Computed values

With LAK, we obtain for α-MgPd3 (I4/mmm) (r2SCAN structure) a vF (Fermi-surface average) of 5.33 ×10⁵ m/s.
Calculations on LaAl (Cmcm) (r2SCAN structure, axes c < b < a) with LAK yield a vF (Fermi-surface average) of 4.81 ×10⁵ m/s.
Calculations on Cd3Y (Cmcm) (r2SCAN structure, axes c < a < b) with LAK yield a vF (Fermi-surface average) of 7.06 ×10⁵ m/s.
Calculations on Ir5TiMg2B2 (P4/mbm) (r2SCAN structure) with HSE06 yield a vF (Fermi-surface average) of 7.18 ×10⁵ m/s.
With r2SCAN + spin-orbit coupling, we obtain for RhAs (Pnma) (r2SCAN structure, axes b < a < c) a vF (Fermi-surface average) of 3.98 ×10⁵ m/s.
Calculations on Ni2ZrSi2 (I4/mmm) (r2SCAN structure) with PBEsol yield a vF (Fermi-surface average) of 5.34 ×10⁵ m/s.
Calculations on Ni2LaGe2 (I4/mmm) (r2SCAN structure) with r²SCAN yield a vF (Fermi-surface average) of 4.89 ×10⁵ m/s.
Calculations on La3Ge3Cl2 (C2/m) (r2SCAN structure, axes b < c < a) with r2SCAN + spin-orbit coupling (remark: without dispersion, so weakly bound layers or chains may lie too far apart) yield a vF (Fermi-surface average) of 3.60 ×10⁵ m/s.
With HSE06, we obtain for Pd2Mg (Pnma) (r2SCAN structure, axes b < a < c) a vF (Fermi-surface average) of 10.3 ×10⁵ m/s.
Calculations on AuSb2 (Pa-3) (r2SCAN structure) with HSE06 yield a vF (Fermi-surface average) of 8.93 ×10⁵ m/s.
With HSE06, we obtain for Pt2PbO4 (P-1) (r2SCAN structure, axes a < b < c) a vF (Fermi-surface average) of 5.23 ×10⁵ m/s.
With r²SCAN, we obtain for ZrRuSi (P-62m) (r2SCAN structure) a vF (Fermi-surface average) of 5.12 ×10⁵ m/s.
With r2SCAN + spin-orbit coupling, we obtain for Sn2LaLi (Cmcm) (r2SCAN structure, axes c < a < b) a vF (Fermi-surface average) of 6.58 ×10⁵ m/s.
With LAK, we obtain for Al2Pd (Fm-3m) (r2SCAN structure) a vF (Fermi-surface average) of 11.8 ×10⁵ m/s.
With HSE06, we obtain for Nb2CS MAX phase (P6_3/mmc) (r2SCAN structure) a vF (Fermi-surface average) of 6.81 ×10⁵ m/s.
With PBEsol, we obtain for YCBr (C2/m) (r2SCAN structure, axes b < a < c) (remark: without dispersion, so weakly bound layers or chains may lie too far apart) a vF (Fermi-surface average) of 6.73 ×10⁵ m/s.
With r2SCAN + spin-orbit coupling, we obtain for CaIr2B2 (Fddd) (r2SCAN structure, axes a < b < c) a vF (Fermi-surface average) of 4.77 ×10⁵ m/s.
Calculations on YCoSi2 (Cmcm) (r2SCAN structure, axes c < a < b) with PBEsol yield a vF (Fermi-surface average) of 5.40 ×10⁵ m/s.
With HSE06, we obtain for Pd7P3 (R-3) (r2SCAN structure) a vF (Fermi-surface average) of 4.75 ×10⁵ m/s.
With r2SCAN + spin-orbit coupling, we obtain for Nb7B6C3 (Cmmm) (r2SCAN structure, axes a < c < b) a vF (Fermi-surface average) of 5.17 ×10⁵ m/s.
With r²SCAN, we obtain for Y2Al3Si2 (C2/m) (r2SCAN structure, axes b < c < a) a vF (Fermi-surface average) of 7.41 ×10⁵ m/s.
With PBEsol, we obtain for MgCu2-type ScAl2 (r2SCAN structure) a vF (Fermi-surface average) of 4.44 ×10⁵ m/s.
Calculations on Ni5Ga3 (Cmmm) (r2SCAN structure, axes c < a < b) with HSE06 yield a vF (Fermi-surface average) of 6.05 ×10⁵ m/s.
With r²SCAN, we obtain for tetragonal Ni2BaAs2 (r2SCAN structure) a vF (Fermi-surface average) of 4.96 ×10⁵ m/s.